crystal & case & theory & remark & energy of the heaped or upright form relative to the flat-lying form [eV] \\
\hline
a 2-atom Fe cluster on monolayer MoTe2 & unreacted with the surface & r²SCAN+rVV10 & this method missed its lab check; an atom lies within the surface; rests on an intact structure that is metastable against reacting with the surface & -1.14 \\
Pt_2 on clean RuO$_2$(110) & unreacted on the surface & GGA-PBEsol & the same calculation in r2SCAN+rVV10 missed its lab check; includes a change of the slab's own moment; the slab's magnetism may be an artefact; the heaped form may be barely stable, or a saddle & 2.07 \\
Pt_6 on clean TiC(100) & unreacted on the surface & RPBE & the same calculation in r2SCAN+rVV10 missed its lab check; a larger cell may hold a lower, longer shape & -0.50 \\
Rh_4 on clean IrO$_2$(110) & unreacted on the surface & r²SCAN+rVV10 & this method missed its lab check; may include a change of the surface itself; the thin slab distorts & 0.93 \\
4-atom In cluster on TiN(111) capped by 1 ML F occupying the N sites of the following layer & unreacted on the surface & RPBE & the same calculation in r2SCAN+rVV10 missed its lab check; an idealized termination & 0.39 \\
supported In_2 cluster on the θ-TaN(0001) surface with a complete NH layer in the next N positions & unreacted on the surface & r²SCAN+rVV10 & this method missed its lab check; the program warned about an electronic state; the slab's magnetism may be an artefact; an idealized termination & 0.87 \\
a 5-atom Ni cluster on bare TaC(100) & unreacted with the surface & r²SCAN+rVV10 & this method missed its lab check & 0.11 \\
5-atom Ni cluster on the Ir(111) surface & unreacted on the surface & RPBE & the same calculation in r2SCAN+rVV10 missed its lab check & 0.89 \\